Calculated properties

| formula | symmetry | system | experiment | functional | calculated widest gap in the density of states around E_F [eV] | calculated occupied-unoccupied gap [eV] |
|---|---|---|---|---|---|---|
| Ga3In2Sb5 | C2, no. 5 | neutral antisite In on the Ga sublattice (InGa) (site 1 of 2), 30-atom cell | undoped Ga0.6In0.4Sb (alloy, F-43m): band gap = 0.4 eV (polycrystal, 300 K, electrical and optical) | r²SCANh | 0.819 | 0.819 |